Calculated properties

Zn3Se2Te(100) surface [I-4m2, tetragonal], 4.1-Å-thick slab by r2SCAN+SOC → electron affinity 3.2 eV
HP3-silicon disulfide, Ru substitutional on Si, 1 in every 8 substituted by DFT (PBEsol) → median energy of the optical transitions 4.847 eV
YRuSi [Pnma] by PBEsol+DMFT → largest lasting moment of a d shell in the paramagnet 0.073 μB, largest instantaneous moment of a d shell 1.464 μB, mass enhancement of the quasiparticles 1.069
BaCu2InSeS3 [Cm, monoclinic] by MACE-MPA-0 (machine-learned potential) → formation energy -0.8 eV/atom
Ti5Mo(110) surface [P-1, triclinic], 10.5-Å-thick slab by r2SCAN+SOC → surface energy 2.4 J/m2
ZrTi2Nb6(010) surface [C2/m, monoclinic], 6.9-Å-thick slab by DFT (PBEsol) → computed band gap 0.0 eV
CsIF [I4/mmm, tetragonal] by PBEsol+D3 (remark: without LO-TO splitting) → highest zone-center phonon frequency 261 cm-1
LiNbWO6 [P-421m], neutral Nb-on-W antisite, 36-atom cell, from the pure elements by DFT (PBEsol) (remark: doubtful: two programs disagree under PBEsol) → formation energy 0.5 eV
Ta3Ru2Al [P4/mmm, tetragonal] by HSE06 hybrid DFT → density of states within about 0.4 eV of the Fermi level 0.459 states/eV per atom
Hf2Zr4TiN7 [Cm, monoclinic], neutral Zr-site vacancy (site 4 of 4), 42-atom simulation cell, with respect to the elemental phases by PET-OMat-S (machine-learned potential) → formation energy 2.6 eV
K2HOBr(010) surface [P21/m, monoclinic], 4.2-Å-thick slab by r2SCAN meta-GGA → electron affinity 1.2 eV
In5Al2PAs6 [Imm2, orthorhombic], Hf substitutional on In (site 2 of 5), 1 in every 10 substituted by HSE06 hybrid DFT (remark: doubtful: a missing or small moment may come from starting with too little spin, or none) → computed widest gap near the Fermi level 1.044 eV, net spin moment of the cell 0.000 μB, largest spin moment on one atom 0.000 μB